## NaBaAgSnS4 [I-4], at 2 GPa
DD-PBE0+SOC results
calculated smallest direct gap: 3.048 eV

## Lu2SnSe [R-3m], cell parameters taken from La2SnSe
LDA (VWN) results
density of states within about 0.2 eV of the Fermi level: 0.224 states/eV per atom
mean Fermi velocity: 4.420 10⁵ m/s

## TiFeNiAl [F-43m]
r2SCAN results
lattice constant a: 5.838 Å
density: 6.322 g/cm³
mean distance to the nearest neighbour: 2.528 Å
shortest distance from Al to its first shell of neighbours: 2.528 Å
longest distance from Al to its first shell of neighbours: 2.528 Å

## MgCdO2 [R-3m]
HSE06 results
calculated band gap: 2.87 eV